According to rev-vdW-DF2//r2SCAN+rVV10, the reaction [C4H9S]* + ZrCp(NMe2)3 → NMe2* + [C4H9S]Zr(C5H5)(NMe2)2 (ZrCp(NMe2)3 = (cyclopentadienyl)tris(dimethylamido)zirconium) at a full inhibitor layer of butanethiol (bound by BuSH → C4H9S* + ½ H2; 6.1 per nm²) on bare (110) face of tungsten (A = 1.48 nm² per cell) (remark: not checked against measurements; an inhibitor lifts off the surface, over an unknown barrier; from a constrained structure, not a true saddle) has an apparent barrier (transition state vs. separated reactants) of 8.59 eV and an energy barrier with respect to the adsorbed state of 9.04 eV. According to ωB97M-V//r2SCAN+rVV10, the reaction O-[C3H9Si]* + Co(iPr-amd)2 → O-Co(iPr-amd)* + [C3H9Si]iPr-amd (Co(iPr-amd)2 = bis(N,N'-diisopropylacetamidinato)cobalt) at a full inhibitor layer of (dimethylamino)trimethylsilane (bound by SiMe3(NMe2) + H* → SiC3H9* + C2H7N; 0.7 per nm²) on methylated amorphous SiO2 with 2.8 × 10¹⁴ Si-CH3/cm² and 1.4 × 10¹⁴ OH/cm² (SiOCH model) (A = 1.45 nm² per cell) (remark: not checked against measurements; one patch of a glass that a learned potential made; the slab may have a lower form) has an apparent barrier (transition state vs. separated reactants) of 1.11 eV, an energy barrier with respect to the adsorbed state of 2.10 eV, a final-state energy with products adsorbed, relative to reactants at infinite separation of 0.10 eV and a net reaction energy with reactants and products at infinite separation of 1.20 eV. At the optB88-vdW//r2SCAN+rVV10 level, the reaction [CHO2]* + Mo(CO)6 → [CHO2]Mo(CO)5* + CO at a full inhibitor layer of HCOOH (bound by HCOOH → CHO2* + ½ H2; 5.6 per nm²), less one molecule per cell, on pristine TiN(100) (A = 1.78 nm² per cell) (remark: not checked against measurements; from a constrained structure, not a true saddle) shows an apparent barrier (transition state vs. separated reactants) of 0.63 eV. At the optB88-vdW//r2SCAN+rVV10 level, the reaction Ru(EtCp)2 → C14H17Ru* + H* (by C-H scission; Ru(EtCp)2 = bis(ethylcyclopentadienyl)ruthenium) at a full inhibitor layer of p-toluidine (bound by toluidine → C7H8N* + ½ H2; 4.0 per nm²), less one molecule per cell, on bare Cu(111) (1.48 nm² cell) (remark: not checked against measurements; an unconfirmed saddle; the inhibitors move aside, over an unknown barrier) shows an apparent barrier (transition state vs. separated reactants) of 0.13 eV, an energy barrier with respect to the adsorbed state of 1.16 eV and a shift of the transition-state energy by the inhibitor, inhibited less uninhibited surface, each at its best site of -0.04 eV. At the optB88-vdW//r2SCAN+rVV10 level, the reaction GaCl3 → GaCl2* + Cl* at a full inhibitor layer of aniline (bound by aniline + OH* → C6H6N* + H2O; 4.2 per nm²) on amorphous HfO2 with 6.7 OH per nm² (1.19 nm² cell) (remark: not checked against measurements; from a constrained structure, not a true saddle; one patch of a glass that a learned potential made; the constraint may raise the top) shows an apparent barrier (transition state vs. separated reactants) of 0.06 eV, an energy barrier with respect to the adsorbed state of 1.14 eV and a shift of the transition-state energy by the inhibitor, inhibited less uninhibited surface, each at its best site of 1.58 eV. At the optB88-vdW//r2SCAN+rVV10 level, the reaction Si(NCO)4 → Si(NCO)3* + NCO* at a full inhibitor layer of aniline (bound by aniline → C6H6N* + ½ H2; 2.6 per nm²) on bare (110) face of molybdenum (A = 1.54 nm² per cell) (remark: not checked against measurements; an unconfirmed saddle) shows an apparent barrier (transition state vs. separated reactants) of 1.02 eV, an energy barrier with respect to the adsorbed state of 1.88 eV and a shift of the transition-state energy by the inhibitor, inhibited less uninhibited surface, each at its best site of 4.46 eV. According to r2SCAN+rVV10, the reaction HfCl4 → HfCl3* + Cl* at a full inhibitor layer of butyltrihydroxysilane (bound by Si(nBu)(OH)3 → SiC4H11O3* + ½ H2; 5.1 per nm²) on bare (0001) face of ruthenium (A = 1.57 nm² per cell) (remark: not checked against measurements; the inhibitors move aside, over an unknown barrier; the top may be a constrained point on the way into the layer; the top of the way in, as none of the reaction's own was located) has an apparent barrier (transition state vs. separated reactants) of 0.20 eV and a shift of the transition-state energy by the inhibitor, inhibited less uninhibited surface, each at its best site of 3.02 eV. According to HSE06-D3(BJ)//r2SCAN+rVV10, the reaction Ru(EtCp)2 → C14H17Ru* + H* (by C-H scission, and then H2O leaves to the gas; Ru(EtCp)2 = bis(ethylcyclopentadienyl)ruthenium) at a full inhibitor layer of 3-hexyne (bound by hexyne + H* → C6H11*; 2.8 per nm²), less one molecule per cell, on model native oxide of Cu: Cu2O(100), bridging OH coverage 5.6 per nm² (A = 1.43 nm² per cell) (remark: not checked against measurements) has an apparent barrier (transition state vs. separated reactants) of 0.37 eV, an energy barrier with respect to the adsorbed state of 1.57 eV, a shift of the transition-state energy by the inhibitor, inhibited less uninhibited surface, each at its best site of -0.08 eV, a final-state energy with products adsorbed, relative to reactants at infinite separation of 0.28 eV and a net reaction energy with reactants and products at infinite separation of 0.18 eV. According to ωB97M-V//r2SCAN+rVV10, the reaction Si-H* + Mo(PhEt)2 → Si-Mo(PhEt)(PhEt·H)* (Mo(PhEt)2 = bis(ethylbenzene)molybdenum) on H-passivated 4H-SiC(0001) with one H atom per top-layer Si (A = 0.98 nm² per cell) (remark: r2SCAN+rVV10 missed its lab check on barriers; a higher saddle may lie on the way; a lower path may exist; a structure isn't fully relaxed; crowded by its periodic images; on the hexagonally stacked one of this polytype's two terraces; other bonds change too) has an apparent barrier (transition state vs. separated reactants) of 2.42 eV. At the optB88-vdW//r2SCAN+rVV10 level, the reaction O-H* + HfCl4 → O-HfCl3* + HCl at a full inhibitor layer of (dimethylamino)trimethylsilane (bound by SiMe3(NMe2) + H* → SiC3H9* + C2H7N; 3.3 per nm²), less one molecule per cell, on Si0.5Ge0.5(100), with OH on each dimer's Si and H on its Ge, on alternate sides of the row (1.22 nm² cell) (remark: not checked against measurements; one random arrangement of the alloy) shows an apparent barrier (transition state vs. separated reactants) of -0.41 eV, an energy barrier with respect to the adsorbed state of 0.74 eV, a shift of the transition-state energy by the inhibitor, inhibited less uninhibited surface, each at its best site of 0.12 eV, a final-state energy with products adsorbed, relative to reactants at infinite separation of -0.55 eV and a net reaction energy with reactants and products at infinite separation of -0.30 eV. At the optB88-vdW//r2SCAN+rVV10 level, the reaction [C4H9S]* + MoCl5 → Cl* + [C4H9S]MoCl4 at a full inhibitor layer of butanethiol (bound by BuSH → C4H9S* + ½ H2; 5.4 per nm²), less one molecule per cell, on bare (111) face of platinum (A = 1.67 nm² per cell) (remark: not checked against measurements; a lower path may exist; from a constrained structure, not a true saddle; the products lie above the transition state; the top may be a constrained point on the way into the layer) shows an apparent barrier (transition state vs. separated reactants) of -1.24 eV. At the optB88-vdW//r2SCAN+rVV10 level, the reaction Ge-H* + MoCl5 → Ge-Cl* + MoHCl4 on Ge(100)-(2×1), with one H on each dimer atom (1.28 nm² cell) (remark: r2SCAN+rVV10 missed its lab check on barriers; a lower path may exist) shows an apparent barrier (transition state vs. separated reactants) of -0.41 eV. At the ωB97M-V//r2SCAN+rVV10 level, the reaction MoH2(C5H5)* + H2 → MoH3* + CpH on amorphous Si3N4 with 4.3 NH2 and 4.3 NH per nm², carrying the product of N-H* + MoCp2H2 → N-MoH2(C5H5)* + CpH (A = 1.16 nm² per cell) (remark: not checked against measurements; a lower path may exist; its edge-sharing tetrahedra may be unusually reactive; one patch of a glass that a learned potential made; the slab has a lower form) shows an apparent barrier (transition state vs. separated reactants) of 0.66 eV. At the optB88-vdW//r2SCAN+rVV10 level, the reaction [C4H9S]* + Ru(EtCp)2 → EtCp* + [C4H9S]Ru(EtCp) (Ru(EtCp)2 = bis(ethylcyclopentadienyl)ruthenium) at a full inhibitor layer of butanethiol (bound by BuSH + OH* → C4H9S* + H2O; 3.8 per nm²), less one molecule per cell, on disordered RuO2 on Ru(0001) with an OH density of 3.8 nm⁻² (ruthenium native-oxide model) (A = 1.57 nm² per cell) (remark: not checked against measurements; from a constrained structure, not a true saddle; its electronic state is in doubt; one patch of a glass that a learned potential made; the reference layer relaxed to a lower form) shows an apparent barrier (transition state vs. separated reactants) of 1.70 eV and an energy barrier with respect to the adsorbed state of 2.85 eV. At the HSE06-D3(BJ)//r2SCAN+rVV10 level, the reaction O-H* + Ru(EtCp)2 → O-Ru(EtCp)* + EtCpH (Ru(EtCp)2 = bis(ethylcyclopentadienyl)ruthenium) at a full inhibitor layer of 3-hexyne (bound by hexyne + H* → C6H11*; 2.7 per nm²) on amorphous MoO3 surface bearing 4.1 OH groups per square nanometer, a model of the native oxide on Mo metal (A = 1.46 nm² per cell) (remark: not checked against measurements; a higher saddle may lie on the way; a lower path may exist; from a constrained structure, not a true saddle; one patch of a glass that a learned potential made) shows an apparent barrier (transition state vs. separated reactants) of 2.28 eV, an energy barrier with respect to the adsorbed state of 2.96 eV and a shift of the transition-state energy by the inhibitor, inhibited less uninhibited surface, each at its best site of 2.43 eV. At the r2SCAN+rVV10 level, the reaction [C4H9S]* + Ru(EtCp)2 → EtCp* + [C4H9S]Ru(EtCp) (Ru(EtCp)2 = bis(ethylcyclopentadienyl)ruthenium) at a full inhibitor layer of butanethiol (bound by BuSH → C4H9S* + H*; 4.4 per nm²), less one molecule per cell, on NiSi(010) (bare, space group Pnma, shortest axis b) (A = 1.13 nm² per cell) (remark: not checked against measurements; from a constrained structure, not a true saddle; the reference layer relaxed to a lower form; the slab has a lower form) shows an apparent barrier (transition state vs. separated reactants) of 2.84 eV and an energy barrier with respect to the adsorbed state of 3.48 eV.